Relaxed structures from a DFT study of Rh on Ir's site at the 1/2⟨110⟩ edge dislocation in Ir (Fm-3m)

They can include metastable forms and reference structures, such as a clean host or a free molecule. Learned potentials proposed many of the starting structures, and made any amorphous part.

The defect in the dipole's cell (Ir743Rh), relaxed in PBEsol with the first 504 atoms held:
744
Lattice="42.242 0 0 0.0701 26.5451 2.3458 0 0 9.383" pbc="T T T"
Ir 19.674 1.133 0.743
Ir 2.668 1.22 0.73
Ir 16.853 1.278 0.72
Ir 5.489 1.352 0.706
Ir 8.315 1.439 0.677
Ir 11.181 1.449 0.669
Ir 14.026 1.4 0.69
Ir 28.224 7.383 0.734
Ir 30.926 7.353 0.733
Ir 33.63 7.372 0.733
Ir 36.332 7.435 0.734
Ir 25.526 7.457 0.736
Ir 39.026 7.532 0.736
Ir 22.84 7.565 0.741
Ir 41.702 7.654 0.747
Ir 33.708 0.748 0.805
Ir 36.507 0.834 0.788
Ir 39.303 0.955 0.769
Ir 42.103 1.085 0.75
Ir 20.177 7.7 0.76
Ir 2.107 7.796 0.775
Ir 17.555 7.863 0.803
Ir 4.707 7.96 0.83
Ir 7.276 8.044 0.896
Ir 9.841 8.022 0.949
Ir 12.414 8.031 0.931
Ir 14.977 8.009 0.867
Ir 6.8 3.602 1.431
Ir 9.733 3.622 1.377
Ir 12.665 3.618 1.392
Ir 26.747 3.003 1.547
Ir 23.969 3.109 1.533
Ir 37.836 3.08 1.538
Ir 21.181 3.238 1.515
Ir 40.616 3.198 1.523
Ir 1.162 3.329 1.503
Ir 18.383 3.382 1.49
Ir 3.962 3.468 1.474
Ir 15.565 3.534 1.456
Ir 34.949 9.616 1.505
Ir 37.622 9.698 1.511
Ir 40.283 9.813 1.522
Ir 0.686 9.95 1.541
Ir 40.096 16.521 1.542
Ir 29.52 2.937 1.554
Ir 32.292 2.931 1.555
Ir 35.063 2.984 1.55
Ir 18.97 10.005 1.554
Ir 3.313 10.1 1.57
Ir 5.931 10.223 1.606
Ir 13.737 10.248 1.623
Ir 16.351 10.158 1.589
Ir 8.541 10.271 1.633
Ir 11.137 10.272 1.638
Ir 0.492 16.664 1.564
Ir 3.149 16.787 1.577
Ir 5.818 16.881 1.584
Ir 8.494 16.936 1.588
Ir 11.169 16.945 1.59
Ir 13.844 16.908 1.586
Ir 8.284 5.759 2.011
Ir 11.192 5.761 1.983
Ir 14.15 5.728 2.069
Ir 17.116 5.632 2.23
Ir 5.264 5.703 2.182
Ir 30.916 5.138 2.314
Ir 25.435 5.249 2.306
Ir 28.178 5.171 2.312
Ir 33.652 5.159 2.313
Ir 36.393 5.227 2.308
Ir 39.138 5.327 2.3
Ir 22.684 5.359 2.296
Ir 41.892 5.447 2.288
Ir 19.923 5.49 2.277
Ir 2.424 5.579 2.26
Ir 36.253 11.873 2.282
Ir 38.904 11.98 2.296
Ir 41.544 12.115 2.315
Ir 1.937 12.261 2.339
Ir 38.68 18.671 2.3
Ir 41.312 18.822 2.337
Ir 40.864 25.39 2.347
Ir 1.424 25.523 2.329
Ir 4.221 25.648 2.309
Ir 18.241 25.573 2.321
Ir 7.017 25.749 2.291
Ir 15.44 25.696 2.301
Ir 9.823 25.798 2.282
Ir 12.638 25.779 2.285
Ir 17.726 12.317 2.352
Ir 4.569 12.395 2.368
Ir 15.094 12.433 2.383
Ir 7.204 12.476 2.398
Ir 9.835 12.503 2.415
Ir 12.462 12.49 2.409
Ir 1.739 18.95 2.353
Ir 4.428 19.056 2.357
Ir 7.128 19.131 2.358
Ir 15.235 19.091 2.356
Ir 9.832 19.166 2.358
Ir 12.534 19.152 2.358
Ir 38.052 25.254 2.368
Ir 6.901 1.404 3.036
Ir 12.611 1.437 3.022
Ir 9.741 1.451 3.015
Ir 35.109 0.785 3.143
Ir 37.904 0.892 3.124
Ir 40.702 1.019 3.105
Ir 21.08 1.062 3.099
Ir 1.263 1.153 3.086
Ir 18.266 1.205 3.077
Ir 4.078 1.289 3.065
Ir 15.44 1.345 3.052
Ir 26.874 7.415 3.08
Ir 29.575 7.362 3.079
Ir 32.278 7.357 3.079
Ir 34.981 7.399 3.079
Ir 24.181 7.507 3.083
Ir 37.68 7.48 3.08
Ir 21.505 7.63 3.094
Ir 40.367 7.59 3.086
Ir 0.788 7.722 3.104
Ir 18.86 7.777 3.123
Ir 3.413 7.877 3.145
Ir 37.529 14.145 3.074
Ir 40.161 14.284 3.102
Ir 0.554 14.429 3.126
Ir 3.196 14.561 3.144
Ir 16.465 14.604 3.149
Ir 0.226 21.094 3.146
Ir 2.979 21.211 3.135
Ir 5.723 21.307 3.128
Ir 13.938 21.339 3.125
Ir 8.463 21.368 3.123
Ir 11.2 21.38 3.123
Ir 16.264 7.949 3.179
Ir 5.994 8.019 3.209
Ir 13.695 8.034 3.247
Ir 5.849 14.661 3.157
Ir 8.505 14.715 3.168
Ir 11.159 14.723 3.171
Ir 13.813 14.687 3.163
Ir 39.701 20.963 3.17
Ir 8.557 8.041 3.273
Ir 11.129 8.018 3.297
Ir 8.262 3.624 3.741
Ir 11.193 3.619 3.722
Ir 19.783 3.308 3.849
Ir 2.56 3.398 3.836
Ir 5.374 3.54 3.803
Ir 16.979 3.456 3.82
Ir 14.134 3.597 3.773
Ir 33.611 9.59 3.849
Ir 30.906 2.926 3.9
Ir 28.134 2.964 3.897
Ir 33.677 2.951 3.899
Ir 36.449 3.028 3.89
Ir 25.36 3.052 3.886
Ir 39.225 3.137 3.877
Ir 22.576 3.172 3.871
Ir 42.009 3.262 3.859
Ir 36.286 9.652 3.853
Ir 38.954 9.752 3.861
Ir 20.285 9.927 3.886
Ir 41.608 9.879 3.876
Ir 2.001 10.024 3.9
Ir 17.659 10.085 3.916
Ir 4.623 10.17 3.934
Ir 38.783 16.446 3.872
Ir 41.413 16.594 3.9
Ir 1.818 16.728 3.917
Ir 4.482 16.838 3.927
Ir 7.156 16.914 3.933
Ir 9.832 16.946 3.935
Ir 12.507 16.933 3.934
Ir 15.18 16.873 3.929
Ir 40.962 23.214 3.93
Ir 1.507 23.342 3.911
Ir 4.286 23.459 3.897
Ir 7.058 23.548 3.886
Ir 15.374 23.501 3.892
Ir 9.83 23.593 3.882
Ir 12.601 23.575 3.884
Ir 15.043 10.213 3.953
Ir 7.238 10.257 3.968
Ir 9.84 10.274 3.984
Ir 12.435 10.265 3.979
Ir 38.165 23.075 3.957
Ir 9.744 5.763 4.33
Ir 6.777 5.737 4.43
Ir 12.648 5.752 4.35
Ir 15.676 5.691 4.517
Ir 24.061 5.301 4.647
Ir 37.765 5.274 4.65
Ir 21.305 5.423 4.634
Ir 40.514 5.385 4.641
Ir 1.031 5.513 4.623
Ir 3.833 5.646 4.58
Ir 18.526 5.561 4.604
Ir 37.58 11.921 4.634
Ir 5.619 25.703 4.646
Ir 14.04 25.745 4.637
Ir 8.418 25.781 4.63
Ir 11.232 25.798 4.628
Ir 29.547 5.148 4.66
Ir 32.284 5.142 4.66
Ir 26.807 5.205 4.655
Ir 35.022 5.188 4.657
Ir 40.225 12.045 4.651
Ir 0.62 12.187 4.672
Ir 3.253 12.332 4.699
Ir 5.886 12.443 4.729
Ir 16.41 12.382 4.713
Ir 13.778 12.468 4.744
Ir 39.99 18.75 4.668
Ir 0.401 18.888 4.692
Ir 3.081 19.006 4.701
Ir 5.777 19.098 4.703
Ir 13.885 19.127 4.703
Ir 8.48 19.154 4.704
Ir 11.183 19.165 4.704
Ir 36.641 25.188 4.726
Ir 39.46 25.323 4.703
Ir 42.266 25.457 4.684
Ir 2.823 25.587 4.665
Ir 16.84 25.638 4.656
Ir 8.52 12.495 4.755
Ir 11.148 12.501 4.761
Ir 19.675 1.132 5.434
Ir 42.103 1.085 5.442
Ir 2.668 1.22 5.422
Ir 16.853 1.279 5.411
Ir 5.489 1.353 5.398
Ir 8.315 1.439 5.369
Ir 11.181 1.449 5.36
Ir 14.027 1.4 5.381
Ir 28.224 7.383 5.425
Ir 30.926 7.353 5.424
Ir 33.63 7.372 5.425
Ir 36.332 7.435 5.425
Ir 25.526 7.457 5.427
Ir 39.026 7.532 5.428
Ir 22.84 7.565 5.433
Ir 41.702 7.653 5.439
Ir 38.845 14.211 5.434
Ir 33.708 0.748 5.496
Ir 36.507 0.834 5.479
Ir 39.303 0.955 5.46
Ir 20.177 7.7 5.451
Ir 2.107 7.796 5.467
Ir 17.555 7.863 5.494
Ir 4.706 7.96 5.521
Ir 41.478 14.357 5.46
Ir 1.874 14.498 5.481
Ir 4.521 14.617 5.497
Ir 7.177 14.694 5.509
Ir 9.832 14.725 5.517
Ir 12.485 14.711 5.514
Ir 15.139 14.652 5.502
Ir 38.296 20.897 5.538
Ir 41.089 21.03 5.501
Ir 1.604 21.155 5.486
Ir 4.352 21.263 5.477
Ir 7.094 21.343 5.471
Ir 15.309 21.3 5.474
Ir 9.832 21.38 5.468
Ir 12.568 21.366 5.469
Ir 7.276 8.044 5.588
Ir 9.841 8.022 5.641
Ir 12.414 8.031 5.622
Ir 14.977 8.009 5.559
Ir 15.564 3.534 6.148
Ir 6.8 3.602 6.122
Ir 9.733 3.622 6.068
Ir 12.665 3.618 6.084
Ir 29.52 2.937 6.245
Ir 32.292 2.931 6.246
Ir 26.747 3.003 6.238
Ir 35.063 2.984 6.241
Ir 23.969 3.109 6.225
Ir 37.836 3.08 6.229
Ir 21.181 3.238 6.207
Ir 40.616 3.198 6.214
Ir 1.162 3.329 6.194
Ir 18.384 3.381 6.181
Ir 3.962 3.468 6.166
Ir 34.949 9.616 6.197
Ir 37.622 9.698 6.203
Ir 40.283 9.813 6.213
Ir 0.686 9.95 6.232
Ir 18.97 10.005 6.245
Ir 40.096 16.521 6.234
Ir 2.897 23.403 6.249
Ir 16.763 23.449 6.244
Ir 5.673 23.508 6.236
Ir 13.988 23.544 6.232
Ir 8.444 23.577 6.229
Ir 11.215 23.592 6.228
Ir 3.313 10.1 6.262
Ir 5.931 10.223 6.298
Ir 13.737 10.248 6.314
Ir 16.351 10.158 6.28
Ir 8.541 10.271 6.324
Ir 11.137 10.272 6.33
Ir 0.492 16.664 6.256
Ir 3.149 16.787 6.269
Ir 5.818 16.881 6.276
Ir 8.494 16.936 6.28
Ir 11.169 16.945 6.281
Ir 13.844 16.908 6.277
Ir 39.565 23.145 6.288
Ir 0.115 23.28 6.266
Ir 8.284 5.759 6.702
Ir 11.192 5.761 6.675
Ir 14.15 5.728 6.76
Ir 17.116 5.632 6.922
Ir 5.264 5.703 6.873
Ir 30.916 5.138 7.006
Ir 25.435 5.249 6.998
Ir 28.178 5.17 7.004
Ir 33.652 5.159 7.005
Ir 36.393 5.227 7
Ir 39.138 5.327 6.992
Ir 22.684 5.359 6.987
Ir 41.892 5.447 6.98
Ir 19.923 5.49 6.968
Ir 2.424 5.579 6.952
Ir 36.253 11.873 6.973
Ir 38.904 11.98 6.988
Ir 41.544 12.115 7.006
Ir 1.936 12.261 7.031
Ir 17.726 12.317 7.043
Ir 38.68 18.671 6.992
Ir 41.312 18.822 7.029
Ir 1.739 18.95 7.044
Ir 4.428 19.056 7.048
Ir 7.128 19.131 7.049
Ir 15.235 19.091 7.048
Ir 9.832 19.166 7.05
Ir 12.534 19.152 7.049
Ir 40.864 25.39 7.039
Ir 1.424 25.523 7.02
Ir 4.221 25.648 7.001
Ir 18.241 25.573 7.013
Ir 7.017 25.749 6.983
Ir 15.441 25.696 6.992
Ir 9.823 25.798 6.973
Ir 12.638 25.779 6.977
Ir 4.569 12.395 7.059
Ir 15.094 12.433 7.075
Ir 7.204 12.476 7.089
Ir 9.835 12.503 7.106
Ir 12.462 12.49 7.101
Ir 38.052 25.254 7.06
Ir 15.44 1.345 7.743
Ir 6.901 1.405 7.728
Ir 12.611 1.437 7.714
Ir 9.741 1.451 7.706
Ir 35.109 0.785 7.834
Ir 37.904 0.892 7.816
Ir 40.702 1.019 7.797
Ir 21.08 1.062 7.791
Ir 1.264 1.153 7.778
Ir 18.266 1.205 7.769
Ir 4.078 1.289 7.756
Ir 26.874 7.415 7.772
Ir 29.575 7.362 7.77
Ir 32.278 7.357 7.77
Ir 34.981 7.399 7.771
Ir 24.181 7.507 7.775
Ir 37.68 7.48 7.772
Ir 21.505 7.63 7.786
Ir 40.367 7.59 7.777
Ir 0.788 7.722 7.796
Ir 18.86 7.777 7.815
Ir 3.413 7.877 7.837
Ir 37.529 14.145 7.766
Ir 40.161 14.284 7.794
Ir 0.554 14.429 7.817
Ir 3.196 14.561 7.835
Ir 16.465 14.604 7.841
Ir 5.849 14.661 7.849
Ir 0.226 21.094 7.838
Ir 2.979 21.211 7.827
Ir 5.723 21.307 7.819
Ir 13.938 21.339 7.817
Ir 8.463 21.368 7.815
Ir 11.2 21.38 7.814
Ir 16.264 7.949 7.87
Ir 5.994 8.019 7.9
Ir 13.695 8.034 7.938
Ir 8.505 14.715 7.86
Ir 11.159 14.723 7.863
Ir 13.813 14.687 7.855
Ir 39.701 20.963 7.862
Ir 8.558 8.041 7.964
Ir 11.129 8.018 7.988
Ir 8.262 3.625 8.433
Ir 11.194 3.619 8.413
Ir 19.783 3.308 8.541
Ir 2.56 3.398 8.527
Ir 5.374 3.54 8.494
Ir 16.979 3.456 8.511
Ir 14.134 3.597 8.465
Ir 33.611 9.59 8.54
Ir 36.286 9.652 8.545
Ir 30.906 2.926 8.592
Ir 28.134 2.964 8.589
Ir 33.677 2.951 8.591
Ir 36.449 3.028 8.582
Ir 25.359 3.052 8.578
Ir 39.225 3.137 8.568
Ir 22.576 3.172 8.562
Ir 42.009 3.262 8.551
Ir 38.954 9.752 8.553
Ir 20.285 9.927 8.577
Ir 41.608 9.879 8.567
Ir 2.001 10.024 8.591
Ir 17.659 10.085 8.608
Ir 4.623 10.17 8.625
Ir 15.043 10.213 8.644
Ir 38.783 16.446 8.564
Ir 41.413 16.594 8.592
Ir 1.818 16.728 8.609
Ir 4.482 16.838 8.619
Ir 7.156 16.914 8.624
Ir 9.832 16.946 8.627
Ir 12.507 16.933 8.625
Ir 15.18 16.873 8.62
Ir 38.165 23.075 8.649
Ir 40.962 23.214 8.622
Ir 1.507 23.342 8.603
Ir 4.286 23.459 8.588
Ir 7.058 23.548 8.577
Ir 15.374 23.501 8.583
Ir 9.83 23.593 8.574
Ir 12.601 23.575 8.575
Ir 7.238 10.257 8.659
Ir 9.84 10.274 8.675
Ir 12.435 10.265 8.671
Ir 9.744 5.764 9.022
Ir 12.648 5.752 9.041
Ir 6.776 5.737 9.122
Ir 15.676 5.691 9.209
Ir 26.807 5.205 9.347
Ir 35.022 5.188 9.348
Ir 24.061 5.301 9.339
Ir 37.765 5.274 9.342
Ir 21.305 5.423 9.326
Ir 40.515 5.385 9.332
Ir 1.031 5.513 9.315
Ir 3.833 5.646 9.271
Ir 18.526 5.561 9.295
Ir 37.58 11.921 9.326
Ir 40.225 12.045 9.342
Ir 16.84 25.638 9.348
Ir 5.619 25.703 9.337
Ir 14.04 25.745 9.329
Ir 8.418 25.781 9.322
Ir 11.232 25.798 9.319
Ir 29.547 5.148 9.351
Ir 32.284 5.142 9.352
Ir 0.62 12.187 9.363
Ir 3.253 12.332 9.39
Ir 5.886 12.443 9.421
Ir 16.41 12.382 9.404
Ir 8.52 12.495 9.446
Ir 13.777 12.468 9.436
Ir 39.99 18.75 9.36
Ir 0.401 18.888 9.384
Ir 3.081 19.006 9.393
Ir 5.777 19.098 9.395
Ir 13.885 19.127 9.395
Ir 8.48 19.154 9.395
Ir 11.183 19.165 9.395
Ir 36.641 25.188 9.417
Ir 39.46 25.323 9.395
Ir 42.266 25.457 9.375
Ir 2.823 25.587 9.356
Ir 11.148 12.501 9.452
Ir 38.845 14.211 10.126
Ir 41.478 14.357 10.152
Ir 1.874 14.498 10.172
Ir 4.521 14.617 10.188
Ir 7.177 14.694 10.201
Ir 9.832 14.725 10.209
Ir 12.485 14.711 10.206
Ir 15.139 14.652 10.194
Ir 38.296 20.897 10.23
Ir 41.089 21.03 10.192
Ir 1.604 21.155 10.178
Ir 4.352 21.263 10.168
Ir 7.094 21.343 10.162
Ir 15.309 21.3 10.166
Ir 9.832 21.38 10.16
Ir 12.568 21.366 10.161
Ir 2.897 23.403 10.941
Ir 16.763 23.449 10.936
Ir 5.673 23.508 10.928
Ir 13.988 23.544 10.924
Ir 8.444 23.577 10.92
Ir 11.215 23.592 10.92
Ir 39.565 23.145 10.979
Ir 0.115 23.28 10.957
Ir 30.897 0.719 0.81
Ir 28.086 0.762 0.802
Ir 25.285 0.861 0.784
Ir 22.483 0.992 0.764
Ir 26.924 9.633 1.507
Ir 29.598 9.582 1.502
Ir 32.273 9.576 1.502
Ir 24.257 9.727 1.515
Ir 21.604 9.854 1.529
Ir 32.249 16.247 1.453
Ir 27.05 16.291 1.479
Ir 29.652 16.256 1.452
Ir 34.855 16.273 1.473
Ir 24.439 16.411 1.512
Ir 37.472 16.373 1.509
Ir 21.814 16.566 1.547
Ir 19.173 16.711 1.567
Ir 16.514 16.827 1.579
Ir 30.955 18.505 2.134
Ir 28.385 18.484 2.175
Ir 33.526 18.475 2.173
Ir 36.092 18.518 2.239
Ir 28.289 11.823 2.271
Ir 30.942 11.795 2.265
Ir 33.597 11.811 2.27
Ir 25.635 11.897 2.285
Ir 22.99 12.017 2.301
Ir 20.355 12.164 2.323
Ir 25.822 18.544 2.251
Ir 23.236 18.714 2.307
Ir 20.599 18.867 2.34
Ir 21.049 25.434 2.341
Ir 17.927 18.994 2.352
Ir 29.524 25.077 2.418
Ir 32.395 25.069 2.419
Ir 35.229 25.132 2.395
Ir 26.69 25.155 2.391
Ir 23.866 25.289 2.363
Ir 29.635 14.026 3.024
Ir 32.262 14.019 3.023
Ir 27.004 14.074 3.047
Ir 34.894 14.054 3.043
Ir 26.686 0.806 3.14
Ir 23.885 0.924 3.12
Ir 24.371 14.179 3.079
Ir 21.742 14.329 3.109
Ir 19.109 14.479 3.132
Ir 19.436 21.14 3.143
Ir 16.683 21.254 3.132
Ir 29.49 0.733 3.153
Ir 32.305 0.725 3.154
Ir 36.879 20.834 3.232
Ir 25.022 20.865 3.224
Ir 22.203 21.005 3.166
Ir 28.012 20.78 3.393
Ir 33.872 20.767 3.406
Ir 30.948 20.758 3.452
Ir 28.261 9.602 3.85
Ir 30.935 9.574 3.847
Ir 30.953 16.248 3.796
Ir 25.744 16.34 3.842
Ir 28.355 16.265 3.809
Ir 33.551 16.253 3.806
Ir 36.164 16.313 3.836
Ir 25.59 9.676 3.856
Ir 22.929 9.787 3.867
Ir 23.126 16.487 3.878
Ir 20.496 16.641 3.904
Ir 17.845 16.773 3.92
Ir 20.945 23.258 3.926
Ir 18.155 23.39 3.906
Ir 35.337 22.936 3.995
Ir 26.571 22.962 3.99
Ir 23.744 23.112 3.953
Ir 29.485 22.9 4.051
Ir 32.414 22.895 4.055
Ir 29.669 18.494 4.494
Ir 32.244 18.494 4.49
Ir 29.616 11.803 4.612
Ir 32.269 11.797 4.612
Ir 34.925 11.836 4.621
Ir 26.962 11.857 4.622
Ir 24.311 11.952 4.638
Ir 27.108 18.497 4.557
Ir 34.808 18.48 4.55
Ir 24.537 18.624 4.624
Ir 37.382 18.587 4.617
Ir 21.671 12.088 4.657
Ir 19.04 12.241 4.683
Ir 21.923 18.794 4.672
Ir 19.266 18.933 4.693
Ir 16.582 19.047 4.701
Ir 25.278 25.217 4.722
Ir 22.455 25.362 4.698
Ir 19.644 25.504 4.677
Ir 28.105 25.105 4.752
Ir 30.959 25.069 4.768
Ir 33.816 25.089 4.755
Ir 28.32 14.043 5.38
Ir 30.948 14.019 5.366
Ir 33.577 14.03 5.376
Ir 25.687 14.118 5.41
Ir 36.212 14.092 5.404
Ir 23.057 14.252 5.44
Ir 30.898 0.72 5.501
Ir 28.086 0.762 5.494
Ir 25.286 0.861 5.476
Ir 22.484 0.992 5.455
Ir 20.427 14.406 5.467
Ir 17.789 14.546 5.487
Ir 23.607 20.934 5.535
Ir 20.816 21.075 5.498
Ir 18.058 21.2 5.483
Ir 26.495 20.814 5.648
Ir 35.396 20.793 5.662
Ir 29.5 20.764 5.786
Ir 32.397 20.756 5.792
Ir 32.25 16.247 6.145
Ir 29.656 16.254 6.147
Ir 26.924 9.633 6.198
Ir 29.598 9.582 6.194
Ir 32.273 9.576 6.193
Ir 24.257 9.728 6.206
Ir 21.604 9.854 6.221
Ir 27.051 16.295 6.173
Ir 34.856 16.273 6.165
Ir 24.437 16.409 6.207
Ir 37.472 16.372 6.2
Ir 21.814 16.566 6.239
Ir 19.173 16.711 6.259
Ir 16.514 16.827 6.271
Ir 25.152 23.035 6.315
Ir 36.758 23.005 6.319
Ir 22.345 23.186 6.284
Ir 19.549 23.326 6.261
Ir 28.015 22.912 6.368
Ir 30.953 22.9 6.407
Ir 33.889 22.898 6.374
Ir 30.957 18.505 6.826
Ir 25.827 18.543 6.939
Ir 28.39 18.487 6.864
Ir 33.527 18.475 6.864
Ir 36.093 18.518 6.931
Ir 28.289 11.823 6.963
Ir 30.941 11.797 6.957
Ir 33.596 11.811 6.962
Ir 25.635 11.897 6.976
Ir 22.99 12.02 6.993
Ir 20.355 12.164 7.015
Ir 23.238 18.714 6.998
Ir 20.599 18.867 7.031
Ir 17.927 18.994 7.044
Ir 21.049 25.434 7.033
Ir 29.524 25.078 7.109
Ir 32.396 25.07 7.111
Ir 35.229 25.131 7.086
Ir 26.691 25.155 7.082
Ir 23.866 25.289 7.055
Ir 29.634 14.028 7.717
Ir 32.261 14.02 7.714
Ir 27.003 14.073 7.739
Ir 34.894 14.054 7.735
Ir 29.49 0.733 7.845
Ir 32.305 0.725 7.846
Ir 26.685 0.806 7.831
Ir 23.885 0.924 7.811
Ir 24.372 14.18 7.771
Ir 21.742 14.33 7.801
Ir 19.109 14.479 7.824
Ir 19.436 21.139 7.835
Ir 16.683 21.254 7.824
Ir 36.879 20.834 7.924
Ir 25.035 20.859 7.922
Ir 22.204 21.005 7.858
Ir 28.017 20.786 8.083
Ir 30.942 20.756 8.147
Ir 33.873 20.767 8.097
Ir 28.261 9.602 8.541
Ir 30.935 9.573 8.538
Ir 25.59 9.675 8.547
Ir 30.952 16.249 8.489
Ir 25.744 16.335 8.534
Ir 28.353 16.266 8.5
Ir 33.551 16.253 8.498
Ir 36.163 16.313 8.528
Ir 22.928 9.787 8.558
Ir 23.128 16.489 8.57
Ir 20.496 16.642 8.596
Ir 17.846 16.773 8.612
Ir 23.746 23.11 8.644
Ir 20.946 23.258 8.617
Ir 18.155 23.39 8.598
Ir 29.487 22.903 8.744
Ir 32.413 22.894 8.747
Ir 35.338 22.936 8.686
Ir 26.573 22.961 8.681
Rh 27.11 18.503 9.247
Ir 29.665 18.492 9.186
Ir 32.24 18.493 9.182
Ir 34.807 18.48 9.242
Ir 29.615 11.803 9.304
Ir 32.269 11.797 9.303
Ir 34.925 11.836 9.313
Ir 26.962 11.855 9.315
Ir 24.311 11.952 9.33
Ir 21.671 12.088 9.349
Ir 24.542 18.622 9.317
Ir 37.382 18.587 9.309
Ir 19.04 12.241 9.374
Ir 21.927 18.795 9.364
Ir 19.268 18.934 9.385
Ir 16.582 19.047 9.392
Ir 28.104 25.107 9.444
Ir 33.816 25.089 9.447
Ir 25.278 25.218 9.413
Ir 22.455 25.362 9.389
Ir 19.644 25.504 9.368
Ir 30.958 25.069 9.46
Ir 28.32 14.043 10.071
Ir 30.948 14.018 10.058
Ir 33.576 14.031 10.068
Ir 25.687 14.118 10.101
Ir 36.211 14.092 10.096
Ir 23.057 14.252 10.132
Ir 20.427 14.406 10.159
Ir 17.789 14.546 10.179
Ir 23.61 20.933 10.225
Ir 20.817 21.074 10.19
Ir 18.058 21.2 10.174
Ir 26.488 20.815 10.336
Ir 35.394 20.793 10.354
Ir 29.484 20.757 10.476
Ir 32.399 20.757 10.483
Ir 25.155 23.035 11.007
Ir 36.757 23.004 11.01
Ir 22.345 23.186 10.975
Ir 19.549 23.326 10.952
Ir 28.012 22.914 11.059
Ir 30.947 22.896 11.098
Ir 33.89 22.899 11.066
